Relaxed structures from a DFT study of Au on In's site in InP (F-43m)

They can include metastable forms and reference structures, such as a clean host or a free molecule. Learned potentials proposed many of the starting structures, and made any amorphous part.

A periodic cell (AuIn127P128, charge -1, net moment 1 μB), relaxed in DD-r2SCAN (10.3% exact exchange):
256
Lattice="-11.784 11.784 11.784 11.784 -11.784 11.784 11.784 11.784 -11.784" pbc="T T T"
In 11.783 8.838 -8.838
P 7.368 7.362 -7.364
P 13.255 7.364 -7.364
P 10.31 10.313 -7.366
In 11.782 5.896 -5.884
In 17.674 5.892 -5.887
In 8.837 8.838 -5.893
In 8.831 14.728 -5.893
P 7.372 4.422 -4.411
P 13.255 4.423 -4.409
P 19.123 4.421 -4.393
P 4.419 7.358 -4.418
P 10.314 7.376 -4.411
P 16.198 7.368 -4.415
P 7.361 10.309 -4.423
P 7.356 16.206 -4.426
In 5.875 14.731 -2.963
In 5.908 2.946 -2.929
In 11.783 2.946 -2.936
In 17.659 2.946 -2.929
In 2.943 5.886 -2.944
In 8.841 5.9 -2.94
In 14.723 5.904 -2.935
In 5.889 8.836 -2.949
In 11.779 8.86 -2.932
In 8.832 11.785 -2.948
P 1.476 1.475 -1.468
P 7.379 1.469 -1.458
P 13.252 1.467 -1.464
P 19.14 1.471 -1.465
P 4.426 4.422 -1.465
P 10.314 4.426 -1.464
P 16.188 4.424 -1.458
P 1.473 7.362 -1.469
P 7.37 7.376 -1.468
P 13.256 7.386 -1.462
P 4.414 10.309 -1.476
P 10.317 10.343 -1.459
P 7.338 13.255 -1.499
P 4.411 16.206 -1.481
In 0 0.004 0.001
In 2.952 2.944 0.002
In 8.847 2.947 0.01
In 14.72 2.946 0.01
In 20.615 2.949 0.002
In -0.001 5.889 0.002
In 5.897 5.9 0.004
In 11.782 5.91 0.007
In 2.944 8.838 0
In 8.839 8.864 0.002
In 5.89 11.785 -0.005
In 2.944 14.728 -0.007
In 8.821 14.711 -0.017
In 5.89 17.67 0.002
P 1.473 -1.471 1.475
P 4.428 1.47 1.475
P 10.315 1.465 1.478
P 16.194 1.467 1.477
P 22.089 1.474 1.475
P 1.477 4.419 1.475
P 7.373 4.426 1.477
P 13.252 4.428 1.478
P 19.139 4.423 1.475
P -1.474 7.364 1.475
P 4.426 7.376 1.477
P 10.315 7.389 1.477
P 1.471 10.313 1.473
P 7.378 10.342 1.48
P 4.414 13.259 1.47
P 1.47 16.203 1.468
P 7.357 16.196 1.464
P -1.472 19.148 1.473
P 4.415 19.146 1.473
In 2.953 -0.004 2.947
In 8.845 -0.017 2.948
In 14.722 -0.017 2.945
In 20.614 -0.003 2.945
In -0.001 2.946 2.946
In 5.901 2.946 2.946
In 11.783 2.946 2.946
In 17.666 2.946 2.946
In 2.953 5.896 2.945
In 8.845 5.909 2.945
In 14.722 5.909 2.948
In -0.001 8.838 2.946
In 5.905 8.86 2.942
In 11.783 8.884 2.946
In -2.945 11.788 2.947
In 2.944 11.788 2.945
In 8.874 11.87 2.915
In -0.001 14.73 2.946
In 5.893 14.73 2.946
In -2.945 17.673 2.945
In 2.944 17.673 2.947
P 4.427 -1.483 4.416
P 10.315 -1.497 4.415
P 16.192 -1.493 4.418
P 1.478 1.474 4.417
P 7.373 1.467 4.415
P 13.252 1.465 4.414
P 19.139 1.47 4.417
P -1.479 4.419 4.417
P 4.428 4.423 4.417
P 10.315 4.427 4.414
P 16.194 4.426 4.415
P 1.473 7.364 4.418
P 7.375 7.386 4.418
P 13.252 7.389 4.415
P -1.472 10.313 4.42
P 4.415 10.315 4.42
P 10.319 10.369 4.411
P -4.415 13.259 4.422
P 1.47 13.258 4.424
P 7.357 13.264 4.428
P -1.471 16.203 4.424
P 4.414 16.202 4.422
In 8.839 -2.971 5.89
In 14.713 -2.986 5.875
In 2.944 -2.945 5.893
In -0.001 0.004 5.891
In 5.897 -0.007 5.889
In 11.782 -0.017 5.885
In 17.664 -0.011 5.886
In 2.952 2.949 5.891
In 8.847 2.946 5.882
In 14.72 2.947 5.882
In 0 5.889 5.891
In 5.903 5.904 5.886
In 11.785 5.909 5.885
In -2.945 8.838 5.893
In 2.946 8.839 5.891
In 8.854 8.879 5.876
In -5.891 11.785 5.897
In 0 11.781 5.899
In 5.89 11.791 5.89
In -2.945 14.728 5.899
In 2.944 14.733 5.899
In -5.891 17.67 5.89
P 13.266 -7.372 7.373
P 10.317 -4.45 7.351
P 1.473 -1.469 7.362
P 7.37 -1.483 7.36
P 13.255 -1.493 7.354
P -1.477 1.475 7.361
P 4.426 1.47 7.358
P 10.314 1.467 7.357
P 16.188 1.469 7.351
P 1.476 4.418 7.361
P 7.379 4.424 7.351
P 13.252 4.426 7.357
P -1.474 7.362 7.362
P 4.422 7.368 7.361
P 10.311 7.386 7.355
P -4.415 10.309 7.369
P 1.469 10.301 7.373
P 7.363 10.319 7.366
P -7.339 13.255 7.391
P -1.472 13.254 7.375
P 4.411 13.255 7.373
In 11.783 -8.838 8.836
In 8.833 -5.892 8.84
In 11.779 -2.968 8.825
In 5.889 -2.943 8.841
In 2.943 0.007 8.837
In 8.841 -0.007 8.832
In 14.723 -0.011 8.827
In -0.001 2.946 8.84
In 5.908 2.946 8.821
In 11.783 2.946 8.829
In -2.944 5.886 8.837
In 2.951 5.892 8.836
In 8.844 5.904 8.827
In 14.726 5.9 8.832
In -5.89 8.836 8.841
In 5.894 8.841 8.835
In 11.788 8.86 8.825
In -8.833 11.785 8.84
In -2.94 11.773 8.85
In 2.942 11.777 8.844
In 8.839 11.791 8.84
In 0.004 8.817 8.851
P 10.307 -7.366 10.316
P 7.361 -4.416 10.316
P 4.419 -1.465 10.31
P 10.314 -1.483 10.303
P 1.481 1.481 10.304
P 7.372 1.47 10.303
P 13.254 1.47 10.302
P -1.483 4.413 10.304
P 4.445 4.422 10.285
P 10.312 4.423 10.302
P 1.466 7.335 10.325
P -4.421 7.358 10.31
P 7.369 7.368 10.308
P 13.253 7.376 10.304
P -7.362 10.309 10.316
P -1.473 10.291 10.322
P 4.413 10.301 10.316
P 10.31 10.315 10.315
In 5.88 -5.88 11.791
In 2.929 -2.905 11.801
In 8.837 -2.945 11.785
In 5.893 0.007 11.786
In 11.782 -0.004 11.777
In -0.032 0.086 11.822
In 8.839 2.949 11.777
In 2.962 2.966 11.768
In 0.031 5.807 11.821
In 5.893 5.892 11.779
In 11.784 5.896 11.777
In -8.838 8.838 11.785
In -2.93 8.798 11.801
In 2.944 8.813 11.786
In 8.839 8.839 11.784
In -5.881 11.773 11.791
In 0.001 11.767 11.791
In 5.885 11.777 11.788
P 4.426 1.481 13.248
P 4.408 -4.398 13.258
P 7.368 -1.469 13.257
P 1.464 -1.415 13.266
P 10.313 1.474 13.252
P -1.451 1.607 13.281
P 1.45 4.287 13.28
P 7.369 4.418 13.254
P -1.465 7.308 13.265
P 4.405 7.335 13.264
P -4.409 10.291 13.258
P 1.468 10.287 13.261
P 7.357 10.301 13.261
In 8.83 -5.888 14.731
In 5.878 -2.924 14.734
Au 0 2.946 14.729
In 5.89 2.946 14.73
In 2.909 5.807 14.698
In -5.879 8.816 14.735
In -0.001 8.793 14.73
In 5.878 8.817 14.726
In 2.908 0.087 14.762
In -2.909 5.806 14.761
P 7.356 -4.408 16.2
P 4.404 -1.441 16.197
P 1.449 1.607 16.181
P -1.45 4.285 16.18
P 4.426 4.413 16.212
P -4.405 7.334 16.197
P 1.464 7.308 16.195
In 0.031 0.086 17.639
In -0.032 5.806 17.639
In 5.885 -5.884 17.673
In 2.944 -2.92 17.674
In 2.962 2.927 17.693
In -2.963 2.965 17.693
P 4.413 -4.408 19.144
P 1.466 -1.442 19.136
P -1.483 1.48 19.157

A periodic cell (AuIn127P128, charge -2), relaxed in DD-r2SCAN (10.3% exact exchange):
256
Lattice="-11.784 11.784 11.784 11.784 -11.784 11.784 11.784 11.784 -11.784" pbc="T T T"
In 11.784 8.838 -8.837
In 8.84 11.786 -8.838
P 13.259 7.365 -7.365
P 10.311 10.311 -7.362
P 7.365 13.257 -7.362
In 8.833 8.834 -5.893
P 7.359 4.42 -4.421
P 13.259 4.418 -4.419
P 19.147 4.415 -4.417
P 10.311 7.361 -4.422
P 7.362 10.309 -4.42
In 5.886 8.832 -2.951
In 11.783 2.946 -2.945
In 17.679 2.952 -2.948
In 8.833 5.89 -2.95
In 14.728 5.897 -2.941
In 11.777 8.841 -2.942
In 8.834 11.78 -2.935
In 5.895 14.723 -2.942
In 2.95 17.674 -2.941
P 7.368 1.473 -1.469
P 13.256 1.471 -1.472
P 4.416 4.42 -1.477
P 10.311 4.421 -1.472
P 16.199 4.418 -1.469
P 7.363 7.363 -1.474
P 13.257 7.37 -1.47
P 4.416 10.309 -1.474
P 10.314 10.309 -1.474
P 1.475 13.257 -1.472
P 7.363 13.26 -1.474
P 4.424 16.204 -1.47
P 1.472 19.145 -1.469
In 2.943 2.943 -0.009
In 8.84 2.945 0.003
In 14.727 2.946 0.003
In 5.887 5.89 -0.004
In 11.781 5.901 0.003
In 2.944 8.834 -0.004
In 8.834 8.848 -0.003
In -0.001 11.786 0.003
In 5.902 11.78 -0.003
In 11.732 11.828 0.044
In 2.955 14.727 0.003
In 8.881 14.678 0.044
In 0 17.673 0.003
P 1.472 -1.473 1.472
P 19.152 -1.47 1.474
P -1.472 1.474 1.47
P 4.418 1.473 1.472
P 10.312 1.47 1.475
P 16.202 1.471 1.474
P 1.471 4.417 1.47
P 7.365 4.421 1.474
P 13.255 4.422 1.475
P -1.473 7.365 1.472
P 4.415 7.361 1.474
P 10.311 7.374 1.474
P 1.475 10.311 1.474
P 7.363 10.309 1.477
P -1.477 13.258 1.475
P 4.428 13.258 1.474
P 1.476 16.201 1.475
P -1.475 19.149 1.474
In 2.943 0.002 2.947
In 8.84 -0.009 2.949
In 14.727 -0.009 2.944
In 0 2.946 2.947
In 5.892 2.946 2.947
In 11.784 2.946 2.947
In 17.676 2.946 2.947
In -2.944 5.889 2.947
In 2.943 5.889 2.946
In 8.84 5.901 2.944
In 14.727 5.901 2.949
In -0.001 8.838 2.947
In 5.894 8.841 2.94
In 11.784 8.867 2.947
In 2.955 11.786 2.944
In 8.881 11.828 2.895
In 0 14.73 2.947
In 5.921 14.73 2.947
In 2.955 17.674 2.949
In 5.894 -2.949 2.953
P 7.363 -4.417 4.416
P 19.143 -4.422 4.42
P 4.415 -1.47 4.419
P 10.311 -1.482 4.419
P 16.2 -1.478 4.42
P 1.471 1.474 4.423
P 7.365 1.471 4.419
P 13.255 1.47 4.418
P -1.472 4.417 4.423
P 4.418 4.419 4.422
P 10.312 4.422 4.418
P 16.202 4.421 4.419
P -4.416 7.361 4.419
P 1.472 7.365 4.422
P 7.367 7.37 4.42
P 13.256 7.374 4.419
P -1.476 10.311 4.419
P 4.424 10.314 4.42
P 10.313 10.334 4.417
P 1.476 13.258 4.418
P 7.388 13.26 4.417
P -1.477 16.201 4.418
P 4.428 16.202 4.419
In 5.901 -5.888 5.897
In 8.834 -2.956 5.897
In 14.714 -2.967 5.877
In 2.944 -2.942 5.897
In -0.003 0.002 5.902
In 5.887 0.001 5.897
In 11.781 -0.009 5.89
In 17.671 -0.005 5.891
In -2.944 2.943 5.902
In 2.943 2.949 5.902
In 8.84 2.946 5.89
In 14.727 2.945 5.89
In -5.888 5.89 5.897
In 0.002 5.89 5.902
In 5.896 5.897 5.891
In 11.786 5.901 5.89
In -2.945 8.834 5.897
In 2.95 8.842 5.891
In 8.853 8.859 5.877
In 0 11.786 5.89
In 5.913 11.799 5.877
In -2.956 14.727 5.89
In 2.955 14.733 5.89
In -0.001 17.673 5.89
P 4.416 -4.417 7.368
P 10.314 -4.417 7.367
P 16.199 -4.423 7.362
P 1.473 -1.47 7.371
P 7.362 -1.471 7.368
P 13.257 -1.478 7.363
P -1.473 1.474 7.375
P 4.416 1.472 7.371
P 10.311 1.471 7.365
P 16.199 1.473 7.362
P -4.417 4.42 7.371
P 1.472 4.418 7.375
P 7.368 4.418 7.362
P 13.256 4.421 7.365
P -7.363 7.363 7.368
P -1.474 7.362 7.371
P 4.421 7.367 7.364
P 10.31 7.37 7.363
P -4.417 10.309 7.368
P 1.472 10.314 7.362
P 7.368 10.315 7.362
P 13.253 10.309 7.367
P -7.364 13.26 7.367
P -1.475 13.257 7.365
P 4.424 13.256 7.363
In 8.834 -5.888 8.829
In 14.714 -5.907 8.817
In 5.886 -2.94 8.844
In 11.777 -2.949 8.836
In 8.833 0.001 8.843
In 14.728 -0.005 8.834
In 11.784 2.946 8.839
In 5.889 2.952 8.842
In 2.949 5.896 8.849
In 8.839 5.897 8.834
In -5.887 8.832 8.844
In 0.006 8.835 8.842
In 5.897 8.844 8.833
In 11.79 8.841 8.836
In -2.945 11.779 8.843
In 2.95 11.785 8.834
In 8.853 11.799 8.817
In -5.895 14.723 8.836
In 2.93 0.015 8.86
In -0.001 2.946 8.868
In -2.931 5.877 8.86
P 10.311 -7.366 10.302
P 7.362 -4.417 10.314
P 13.257 -4.422 10.307
P 4.415 -1.469 10.316
P 10.311 -1.47 10.315
P 1.47 1.476 10.335
P 7.359 1.472 10.314
P -1.471 4.416 10.335
P 4.42 4.416 10.31
P 10.309 4.418 10.312
P -4.416 7.361 10.316
P 1.469 7.367 10.31
P 7.367 7.367 10.31
P -7.364 10.309 10.314
P -1.474 10.306 10.314
P 4.421 10.313 10.31
P 10.31 10.314 10.307
P 7.367 13.256 10.307
In 8.84 -8.835 11.776
In 5.887 -5.887 11.786
In 11.781 -5.894 11.776
In 2.93 -2.925 11.8
In 8.833 -2.942 11.786
In 5.87 0.015 11.8
In 8.828 2.949 11.787
In 2.902 2.998 11.828
In 0.051 5.848 11.828
In -5.871 5.877 11.8
In 5.882 5.896 11.781
In -8.834 8.834 11.786
In -2.931 8.817 11.8
In 2.949 8.828 11.781
In 8.839 8.842 11.78
In -5.888 11.779 11.786
In 0.002 11.775 11.787
In 5.896 11.785 11.78
P 7.365 -7.366 13.256
P 4.416 -4.414 13.257
P 7.359 -1.47 13.257
P 1.47 -1.45 13.26
P -1.413 1.534 13.318
P 4.395 1.476 13.26
P -4.396 4.416 13.26
P 1.412 4.358 13.318
P 7.355 4.418 13.258
P -1.471 7.342 13.26
P -7.36 7.362 13.257
P 4.42 7.367 13.261
P -4.417 10.306 13.257
P 1.472 10.302 13.259
In 5.889 -2.943 14.737
In 8.828 0.002 14.733
Au 0 2.946 14.731
In 5.862 2.946 14.731
In 2.902 5.848 14.679
In 8.828 5.89 14.728
In -0.001 8.809 14.731
In 5.889 8.835 14.724
In 2.902 0.044 14.783
In -2.903 5.848 14.782
P 1.412 1.534 16.143
P -1.413 4.358 16.143
P 4.42 -1.475 16.2
P 7.355 1.474 16.203
P 4.395 4.416 16.201
P 1.47 7.342 16.201
In 0.051 0.044 17.633
In 2.902 2.894 17.633
In -2.903 2.998 17.633
In -0.052 5.848 17.633
In 2.949 -2.936 17.681
In 5.882 -0.004 17.681
In 5.87 5.877 17.661
P -1.471 1.476 19.126
P 1.47 4.416 19.126
In 2.949 -0.004 20.613
In -0.001 2.946 20.593
P 1.472 1.474 22.086
In 0.002 0.002 23.56

A periodic cell (AuIn127P128, net moment 2 μB), relaxed in r2SCAN:
256
Lattice="-11.8135 11.8135 11.8135 11.8135 -11.8135 11.8135 11.8135 11.8135 -11.8135" pbc="T T T"
P 10.337 10.337 -7.399
In 5.906 5.907 -5.906
In 8.862 8.863 -5.918
P 7.388 4.433 -4.432
P 13.288 4.44 -4.44
P 4.433 7.389 -4.432
P 10.339 7.388 -4.437
P 7.388 10.339 -4.437
P 4.439 13.289 -4.44
In 5.911 2.959 -2.954
In 11.813 2.96 -2.958
In 2.959 5.912 -2.954
In 8.864 5.912 -2.957
In 14.766 5.91 -2.957
In 5.911 8.865 -2.956
In 11.815 8.863 -2.958
In 2.96 11.814 -2.958
In 8.863 11.816 -2.958
In 5.91 14.766 -2.957
In 17.723 2.95 -2.949
In 2.95 17.723 -2.949
P 7.386 1.479 -1.476
P 13.288 1.481 -1.478
P 19.198 1.47 -1.472
P 10.339 4.435 -1.477
P 16.242 4.431 -1.478
P 4.458 4.458 -1.482
P 1.478 7.387 -1.476
P 7.396 7.397 -1.479
P 13.29 7.386 -1.478
P 4.434 10.339 -1.477
P 10.34 10.341 -1.479
P 1.481 13.288 -1.478
P 7.385 13.291 -1.478
P 4.431 16.243 -1.478
P 1.469 1.47 -1.367
In 5.907 0.005 0.003
In 11.813 0 -0.001
In 17.719 -0.005 0.003
In 2.981 2.982 -0.015
In 8.862 2.957 0
In 14.764 2.957 0.002
In 0.004 5.908 0.003
In 5.924 5.925 0.003
In 11.814 5.911 0.002
In 2.956 8.862 0
In 8.868 8.868 0.003
In -0.001 11.814 -0.001
In 5.911 11.814 0.002
In 2.956 14.765 0.002
In -0.005 17.719 0.003
P 7.386 -1.477 1.475
P 13.288 -1.479 1.477
P 4.437 1.489 1.473
P 10.338 1.479 1.477
P 16.24 1.477 1.475
P 1.489 4.437 1.473
P 7.39 4.436 1.479
P 13.29 4.435 1.481
P 4.435 7.39 1.479
P 10.34 7.388 1.481
P 1.478 10.339 1.478
P 7.388 10.34 1.481
P -1.48 13.288 1.477
P 4.435 13.29 1.481
P 1.477 16.241 1.475
In 5.901 -2.95 2.949
In 2.919 0.005 2.899
In 20.706 -0.005 2.899
In 0.004 2.92 2.899
In 17.725 2.95 2.949
In -2.95 5.902 2.949
In 2.949 17.725 2.949
In -0.005 20.707 2.899
In 11.813 -2.958 2.957
In 8.862 -0.001 2.952
In 14.764 0.001 2.952
In 5.912 2.957 2.954
In 11.813 2.958 2.957
In 2.956 5.912 2.954
In 8.864 5.91 2.958
In 14.766 5.911 2.96
In -0.002 8.862 2.952
In 5.91 8.864 2.958
In 11.814 8.864 2.962
In -2.958 11.813 2.957
In 2.957 11.814 2.957
In 8.863 11.814 2.962
In 0.001 14.765 2.952
In 5.91 14.767 2.96
P 7.379 -4.429 4.428
P 13.287 -4.435 4.438
P 4.408 -1.468 4.401
P 10.337 -1.478 4.431
P 16.24 -1.476 4.428
P 1.476 1.476 4.415
P 7.385 1.476 4.428
P 13.289 1.478 4.431
P 19.218 1.468 4.401
P -1.468 4.409 4.401
P 4.431 4.432 4.428
P 10.339 4.435 4.438
P 16.247 4.429 4.428
P -4.429 7.379 4.428
P 1.475 7.386 4.428
P 7.385 7.385 4.434
P 13.292 7.39 4.443
P -1.479 10.338 4.431
P 4.435 10.339 4.438
P 10.339 10.339 4.442
P -4.436 13.288 4.438
P 1.477 13.289 4.431
P 7.389 13.292 4.443
P -1.476 16.241 4.428
P 4.428 16.248 4.428
P 1.467 19.218 4.401
In 5.907 -5.907 5.908
In 11.813 -5.915 5.92
In 8.857 -2.953 5.907
In 14.766 -2.952 5.907
In 2.948 -2.948 5.89
In -0.001 0 5.89
In 5.893 0.001 5.89
In 11.813 0 5.908
In 17.733 -0.001 5.89
In -2.949 2.948 5.89
In 2.95 2.951 5.896
In 8.86 2.952 5.907
In 14.769 2.953 5.907
In -5.908 5.907 5.908
In 0 5.893 5.89
In 5.906 5.907 5.907
In 11.813 5.915 5.92
In -2.954 8.858 5.907
In 2.951 8.861 5.907
In 8.859 8.86 5.916
In -5.915 11.814 5.92
In -0.001 11.814 5.908
In 5.914 11.813 5.92
In -2.952 14.766 5.907
In 2.953 14.769 5.907
In -0.001 17.734 5.89
P 7.383 -7.384 7.389
P 13.291 -7.392 7.401
P 4.425 -4.425 7.375
P 10.335 -4.43 7.386
P 1.475 -1.475 7.375
P 7.373 -1.475 7.374
P 13.29 -1.475 7.385
P -1.476 1.475 7.375
P 4.425 1.474 7.377
P 10.336 1.475 7.385
P -4.426 4.425 7.375
P 1.473 4.425 7.377
P 7.38 4.425 7.381
P 13.291 4.43 7.386
P -7.385 7.384 7.389
P -1.476 7.374 7.374
P 4.424 7.38 7.381
P 10.335 7.391 7.401
P -4.43 10.335 7.386
P 1.475 10.337 7.385
P 7.391 10.335 7.401
P -7.392 13.292 7.401
P -1.476 13.29 7.385
P 4.429 13.292 7.386
In 11.841 -8.886 8.908
In 8.863 -5.91 8.865
In 5.903 -2.953 8.856
In 11.813 -2.952 8.862
In 2.95 -0.002 8.856
In 8.853 0 8.856
In 5.901 2.949 8.857
In -0.003 2.95 8.856
In 11.813 2.952 8.862
In -2.954 5.903 8.856
In 2.948 5.902 8.857
In 8.854 5.901 8.86
In -5.91 8.863 8.865
In -0.001 8.853 8.856
In 5.901 8.854 8.86
In 11.784 8.885 8.908
In -8.886 11.842 8.908
In -2.953 11.813 8.862
In 2.951 11.814 8.862
In 8.885 11.785 8.908
P 10.343 -7.385 10.341
P 7.382 -4.429 10.336
P 4.427 -1.477 10.336
P 10.331 -1.475 10.336
P 1.472 1.473 10.335
P 7.378 1.474 10.336
P -1.478 4.428 10.336
P 4.416 4.417 10.334
P 10.334 4.427 10.337
P -4.43 7.382 10.336
P 1.474 7.379 10.336
P 7.355 7.355 10.331
P 13.283 7.385 10.341
P -7.386 10.344 10.341
P -1.476 10.332 10.336
P 4.426 10.335 10.337
P 10.343 10.344 10.446
In 8.894 -8.894 11.811
In 5.916 -5.916 11.812
In 2.955 -2.956 11.815
In 8.856 -2.951 11.815
In -0.001 0 11.816
In 5.902 -0.001 11.815
In 2.945 2.945 11.816
In -2.956 2.956 11.815
In 8.856 2.951 11.813
In -5.917 5.916 11.812
In -0.001 5.902 11.815
In 5.888 5.889 11.816
In 8.831 8.832 11.799
In -8.895 8.894 11.811
In -2.952 8.857 11.815
In 2.951 8.857 11.813
P 10.42 -10.42 13.202
P -10.421 10.42 13.202
P 7.402 -7.402 13.284
P 4.436 -4.436 13.292
P 10.335 -4.427 13.289
P 1.478 -1.478 13.294
P 7.378 -1.477 13.294
P -1.479 1.478 13.294
P 4.425 1.473 13.295
P -4.437 4.436 13.292
P 1.472 4.425 13.295
P 7.377 4.423 13.292
P -7.403 7.402 13.284
P -1.477 7.378 13.294
P 4.423 7.378 13.292
P 10.323 7.376 13.287
P 7.376 10.324 13.287
In 5.902 -2.953 14.774
In 2.949 -0.001 14.776
In -0.001 2.95 14.776
In 5.902 2.949 14.772
In -2.954 5.902 14.774
In 2.949 5.903 14.772
In 8.856 5.901 14.767
In 5.901 8.857 14.767
P 4.427 4.428 16.248
P 7.381 7.382 16.242
P 4.423 -1.479 16.256
P 1.474 1.474 16.255
P -1.479 4.424 16.256
In 2.941 -2.942 17.746
In -0.001 0 17.742
In -2.943 2.942 17.746
In 2.953 2.953 17.73
P 1.466 -1.467 19.236
P -1.467 1.467 19.236
Au -0.001 0 23.497
